{"compound": "Mg3ZnTe4", "space_group": "P-43m", "system": "silver incorporated on the magnesium sublattice (AgMg), 1/12 substitution", "method": "PBE", "remark": "doubtful", "total spin moment ms of the cell [μ_B]": 0.190, "maximum spin magnetic moment on a single atom [μ_B]": 0.018}
{"compound": "HfSn2S5Se", "space_group": "P3m1", "system": "P substituting for Se, 1 in 4", "method": "r²SCAN", "remark": "doubtful: the moment doesn't fit the electron count, so bands are partly filled on this k-mesh", "total spin moment ms of the cell [μ_B]": 0.778, "maximum spin magnetic moment on a single atom [μ_B]": 0.240}